r²SCAN gives an N vacancy with added H near the interface of SiO₂ on the polar faces of GaN (1.3 Å deep in GaN, interface 1, Ga-face (0001) GaN/SiO₂) (remark: one site in one model; the defect moves or rebonds away from this site; includes a wider rearrangement of the stack; an unsure charge correction; its depth differs with its charge; not checked against measurements) an energy gained by moving H from an interstitial site 4.8 Å into GaN to the bound site, E_F at the gap centre of GaN of 0.83 eV.